When GeHf₂C₂Sn (I4̄m2, No. 119) is calculated with r²SCAN, the calculated band gap is 0.0 eV.